Simulation summary

PET-OMat-S (machine-learned potential) predicts that Ti₅Pd [P4/mmm, No. 123] has a G_Hill of 44.42 GPa, an isotropic Young's modulus in the Voigt–Reuss–Hill (VRH) scheme of 118.0 GPa, a C11 of 177.9 GPa, a C12 of 61.19 GPa, a C13 of 103.2 GPa and a C33 of 136.3 GPa. SevenNet-0 (machine-learned potential) gives Y₃IrNi₂Al₃ [P6̄2m, No. 189] a G_Hill of 20.75 GPa, an isotropic Young's modulus in the Voigt–Reuss–Hill (VRH) scheme of 58.01 GPa, a C11 of 120.4 GPa, a C12 of 74.47 GPa, a C13 of 86.13 GPa and a C33 of 115.1 GPa. PET-OMAD-S (machine-learned potential) predicts that ordered W₀.₅Mo₀.₅GeSi [P4/mmm, No. 123] has a G_Hill of 147.3 GPa, an isotropic Young's modulus in the Voigt–Reuss–Hill (VRH) scheme of 352.3 GPa, a C11 of 350.5 GPa, a C12 of 113.8 GPa, a C13 of 94.08 GPa and a C33 of 436.4 GPa. MACE-MPA-0 (machine-learned potential) predicts that Zr₃Co₂Cu₃ [P6̄2m, No. 189] has a G_Hill of 49.31 GPa, an isotropic Young's modulus in the Voigt–Reuss–Hill (VRH) scheme of 131.8 GPa, a C11 of 199.8 GPa, a C12 of 89.66 GPa, a C13 of 111.3 GPa and a C33 of 182.1 GPa.